First-principles data

[r²SCAN+rVV10] orthorhombic BaLu2S4 in Amm2, #38: ΔH_f = -2.35 eV per atom
[DFT (r2SCAN)] La2Ni2O5 in I4/mmm: ΔH_f = -2.39 eV per atom
[r²SCAN+rVV10] trigonal AgScTe2 in P-3m1, #164: ΔH_f = -0.93 eV per atom
[r²SCAN+U] VBO4 in I-4, no spin: ΔH_f = -2.42 eV per atom
[DFT (r2SCAN)] TaRhSb in F-43m: ΔH_f = -0.29 eV per atom
[DFT (r2SCAN)] triclinic Li7Zn2F11 in P1, #1: ΔH_f = -2.96 eV per atom
[r²SCAN+rVV10] monoclinic RbTlPbO2 in C2/m, #12: ΔH_f = -1.17 eV per atom
[r²SCAN+U] monoclinic Li2Co5O8 in C2/m, #12: ΔH_f = -1.45 eV per atom
[DFT (r2SCAN)] Ca3Pt4In4 in I-43m: ΔH_f = -0.72 eV per atom
[DFT (r2SCAN)] rhombohedral Li4SrP2 in R-3m, #166: ΔH_f = -0.96 eV per atom
[DFT (r2SCAN)] orthorhombic LiLuOF2 in Pbcm, #57: ΔH_f = -3.72 eV per atom
[HSEsol] trigonal CsNaCdTe2 in P3m1, #156: ΔH_f = -0.90 eV per atom